First-principles data

Pb2CdSeTe2 (P3m1), at 3 GPa
functional: PET-OMAD-S (machine-learned potential)
atomic volume: 27.8 Å3/atom

Ti2PBr (P-6m2, No. 187), +2% isotropic strain within the (0001) plane
functional: MS2
density of states within about 0.2 eV of the Fermi energy: 0.738 states/eV per atom
average Fermi velocity: 2.081 10⁵ m/s

Li3AuI4 (I4/mmm, No. 139)
functional: GGA-PBE
computed bandgap: 0.00 eV

YSc2InN4 (I4/mmm), -1.5% uniaxial strain along [110]
functional: GGA-PBE
remark: doubtful
mean clamped-ion dielectric constant: 10.28
long-wavelength index of refraction (isotropic average): 3.206

open-framework elemental silicon (Si24)
functional: DFT-LDA
shear modulus (VRH average): 46.13 GPa
Hill-averaged Young's modulus: 116.4 GPa
energy relative to the diamond cubic phase: 102.8 meV atom⁻¹
VRH Poisson's ratio: 0.262
empirical-model Hv: 6.966 GPa
measured: Si (Fd-3m): Young's modulus 163 GPa (single crystal, listed for {111} crack plane), microindentation hardness 1150 kgf/mm²; Si (diamond cubic, Fd-3m): shear modulus 63.7 GPa (300 K, square root of c44(c11-c12)/2 from single-crystal constants); Si (phase not stated): Poisson's ratio 0.22 (isotropic average)

ordered Mg0.4Zn0.6O (Imm2, No. 44)
functional: GGA-PBEsol
harmonic average of the effective mass of holes over crystal directions: 1.186 m0

RbAgF3 (I4/mcm), on the lattice of CsAgF3
functional: r²SCAN
density of states within about 0.2 eV of the Fermi energy: 0.227 states/eV per atom

GeS, sheet, +1% biaxial strain in its plane
functional: GGA-PBE
computed bandgap: 1.82 eV

CoNiAl2 (Pm, No. 6)
functional: LAK
net spin moment: 0.32 μB per atom

AISe (I4/mcm, No. 140)
functional: DFT-LDA
remark: doubtful
density of states within about 0.2 eV of the Fermi energy: 0.031 states/eV per atom

Ca2PCl (P3m1, No. 156)
functional: HSE06@PBE
computed minimum direct band gap: 2.760 eV

ordered Zr0.5Ti0.5N (R-3m, No. 166)
functional: GGA-PBE
remark: doubtful: it includes the strain energy of another functional's geometry
ΔE (vs. P-6m2 phase): -87.07 meV atom⁻¹

GaB2N2P (Amm2, No. 38)
functional: SevenNet-0 (machine-learned potential)
remark: doubtful: it includes the strain energy of another functional's geometry
ΔHf: -0.25 eV per atom

antiperovskite La3InN
functional: PET-OMat-S (machine-learned potential)
polycrystalline longitudinal elastic wave velocity vl: 4.210 km s⁻¹
transverse wave speed cT in a polycrystalline solid: 2.467 km s⁻¹
Debye temperature from elastic constants: 270.8 K

Ge2BiSb3Te8 (Pm, No. 6), -2.4% isotropic strain within the (001) plane
functional: HSE06@PBE
remark: doubtful: the step to a band edge, which was taken from another method's bands, may not hold here
computed minimum direct band gap: 0.283 eV

ordered Ga0.5Al1.5S3 (R3, No. 146)
functional: SCAN
effective mass of electrons: 0.72 m0